B2 CuPd, pressure: 12 GPa / DFT (PBEsol) (remark: doubtful) / density of states within about 0.2 eV of the Fermi level: 0.668 states/eV per atom